DFT results

formula & symmetry & method & result \\
\hline
YZr$_2$Cu$_4$Si$_4$ & Immm & r²SCAN & nearest neighbours (Si–Si) 2.38 Å; nearest neighbours (Cu–Si) 2.40 Å; nearest neighbours (Zr–Si) 2.83 Å; nearest neighbours (Y–Si) 2.86 Å \\
Fe$_2$RhPd & P4/mmm & r²SCAN & nearest neighbours (Fe–Pd) 2.63 Å; nearest neighbours (Fe–Rh) 2.63 Å \\
Ni$_{12}$CuSn$_3$ & P4/mmm & r²SCAN & nearest neighbours (Ni–Cu) 2.46 Å; nearest neighbours (Ni–Ni) 2.46 Å; nearest neighbours (Ni–Sn) 2.59 Å \\
PbZnInCl5 & C2/c & r2SCAN+rVV10 & nearest neighbours (Zn–Cl) 2.27 Å; nearest neighbours (Pb–Cl) 2.79 Å; nearest neighbours (In–Cl) 2.91 Å \\
TlHg2AlBr4 & P1 & r2SCAN+rVV10 & nearest neighbours (Al–Br) 2.30 Å; nearest neighbours (Hg–Hg) 3.18 Å; nearest neighbours (Tl–Hg) 3.18 Å \\
Rb2Cu3FeF12 & P1 & r2SCAN+U & nearest neighbours (Cu–F) 1.88 Å; nearest neighbours (Fe–F) 1.91 Å; nearest neighbours (Rb–F) 2.86 Å \\
Cr2Si2O7 & C2/m & r2SCAN+U & nearest neighbours (Si–O) 1.58 Å; nearest neighbours (Cr–O) 1.99 Å \\
C$_6$H$_{12}$N$_2$O$_5$S & P$\bar{1}$ & r2SCAN+rVV10 & nearest neighbours (H–O) 0.97 Å; nearest neighbours (H–N) 1.04 Å; nearest neighbours (C–H) 1.08 Å; nearest neighbours (C–N) 1.34 Å; nearest neighbours (O–S) 1.48 Å \\
C$_{12}$H$_8$F$_6$O$_3$ & P$\bar{1}$ & r2SCAN+rVV10 & nearest neighbours (H–O) 0.98 Å; nearest neighbours (C–H) 1.08 Å; nearest neighbours (C–F) 1.34 Å; nearest neighbours (C–C) 1.36 Å; nearest neighbours (C–O) 1.36 Å \\
YZr$_2$Zn$_6$ & P6/mmm & r²SCAN & nearest neighbours (Zn–Zn) 2.43 Å; nearest neighbours (Zr–Zn) 2.98 Å; nearest neighbours (Y–Zn) 3.02 Å \\
Li4MoBr6F & F-43m & r2SCAN+U+rVV10 & nearest neighbours (Li–F) 1.89 Å; nearest neighbours (Li–Br) 2.53 Å; nearest neighbours (Mo–Br) 2.62 Å \\
Ca$_2$MgPuO$_6$ & P2$_1$/c & r²SCAN & nearest neighbours (Pu–O) 2.05 Å; nearest neighbours (Mg–O) 2.10 Å; nearest neighbours (Ca–O) 2.32 Å \\
MnSnMoO$_6$ & P4$_2$nm & r2SCAN+U & nearest neighbours (Mo–O) 1.91 Å; nearest neighbours (Mn–O) 1.94 Å; nearest neighbours (Sn–O) 2.01 Å \\
CrMn2Rh & P4/mmm & r²SCAN & nearest neighbours (Cr–Mn) 2.64 Å; nearest neighbours (Mn–Rh) 2.64 Å \\
P2Se7 & P21/c & r2SCAN+rVV10 & nearest neighbours (P–Se) 2.10 Å; nearest neighbours (Se–Se) 2.33 Å \\
Cs$_4$In$_3$PuBr$_{12}$ & Im$\bar{3}$m & r2SCAN+U & nearest neighbours (Pu–Br) 2.84 Å; nearest neighbours (In–Br) 2.91 Å; nearest neighbours (Cs–Br) 4.11 Å \\
Ti6PdIn & Pm-3 & r²SCAN & nearest neighbours (Ti–Ti) 2.47 Å; nearest neighbours (Ti–Pd) 2.85 Å; nearest neighbours (Ti–In) 2.90 Å \\
FrScF4 & Cmcm & r²SCAN & nearest neighbours (Sc–F) 1.97 Å; nearest neighbours (Fr–F) 3.02 Å \\
Ca$_3$Rh$_2$Pd$_2$As$_4$ & P$\bar{3}$m1 & r²SCAN & nearest neighbours (Rh–As) 2.39 Å; nearest neighbours (Pd–As) 2.40 Å; nearest neighbours (Ca–As) 3.09 Å \\
YSc$_2$Pt$_3$ & P4/mmm & r²SCAN & nearest neighbours (Sc–Pt) 2.81 Å; nearest neighbours (Y–Pt) 3.05 Å \\
VOF$_2$ & Cc & r2SCAN+U & nearest neighbours (V–O) 1.61 Å; nearest neighbours (V–F) 1.94 Å \\
Fe$_2$NiB$_2$ & P4/mbm & r²SCAN & nearest neighbours (B–B) 1.79 Å; nearest neighbours (Ni–B) 2.15 Å; nearest neighbours (Fe–B) 2.17 Å \\
Ac3Ni2MnO9 & P-3m1 & r2SCAN+U & nearest neighbours (Mn–O) 1.91 Å; nearest neighbours (Ni–O) 1.97 Å; nearest neighbours (Ac–O) 2.74 Å \\
LaAlTe$_3$ & C2/m & r2SCAN+rVV10 & nearest neighbours (Al–Te) 2.58 Å; nearest neighbours (La–Te) 3.29 Å \\